Computed values

With BEEF-vdW, we obtain for Ti4GeN2 in Cmcm, #63 a DOS within ~0.4 eV of EF of 0.514 states/eV per atom. With DFT-LDA, we obtain for substitutional Cd on the Al site (5-fold site) in Ba2MgAl3Ge4 in C222, #21 (1-in-9 replacement) a DOS within ~0.4 eV of EF of 0.292 states/eV per atom. With rev-vdW-DF2, we obtain for Co3NiB4 in Pm, #6 a calculated energy band gap of 0.00 eV. With r²SCAN-L, we obtain for Pd2Cu2Sn in C2/m, #12 a DOS within ~0.4 eV of EF of 0.369 states/eV per atom. With GGA-PBEsol, we obtain for the MnIr2Al4(0001) surface in R-3m, #166 (13.4 Å thick film) a work function of 4.20 eV. Calculations on the (11-20) surface of Ta2MoCrN4 in P-6m2 (5.7 Å film) with HSE12s yield a calculated energy band gap of 0.00 eV. Calculations on Ag4In in I4/m with vdW-DF2 yield a C33 of 60.06 GPa, a C44 of 19.08 GPa and a Poisson's ratio (Voigt–Reuss–Hill average) of 0.391. Calculations on a film with its surfaces parallel to the (100) planes of W3Al8 (~13 Å slab cut parallel to {320} of the tetragonal parent structure, with Ti occupying the outermost Al sites) with r²SCAN yield a work function of 3.52 eV. Calculations on Pd2CuIn in I4/mmm, #139 with GGA-PBEsol yield a DOS within ~0.2 eV of EF of 0.247 states/eV per atom, an avg. Fermi velocity vF of 10.20 10⁵ m/s, a Hill-averaged shear modulus GH of 53.27 GPa, an aggregate Young's modulus Y (VRH) of 144.2 GPa, a C11 of 210.1 GPa and a C12 of 130.8 GPa. With r²SCAN, we obtain for RbCdSbBr5Cl in P1, #1 a mean atomic volume of 37.0 Å^3/atom. Calculations on the Ca2MgO3(001) surface in Immm, #71 (19.5 Å thick film) with rMS-RPBEl yield a calculated energy band gap of 2.19 eV. Calculations on the (110) surface of CdTe in Pnma (7.9 Å film) with sX-LDA yield a calculated smallest valence-to-conduction band gap at the same k-point of 1.800 eV. Experimentally, CdTe (F-43m) has a band gap of 1.4 eV (p-type electrode). With TPSS, we obtain for PbB2O3F2 in P31m, #157 an orientationally averaged effective hole mass (harmonic average) of 1.705 m_e. With HSE, we obtain for a neutral As-on-Ga antisite (site 1 of 4) in Ga2AlN2As in Pm, #6 (simulation box of 24 atoms) a DOS within ~0.4 eV of EF of 0.036 states/eV per atom. Calculations on Ba2CaFeO6 in Fm-3m, #225 with DFT-LDA (remark: doubtful: it includes the strain energy of another functional's geometry) yield a ΔEf of -2.67 eV/atom. Calculations on TlCu2InCl6 in R-3, #148 with r²SCAN yield a calculated max. energy gap near EF of 1.542 eV and a calculated occupied-unoccupied gap of 1.542 eV.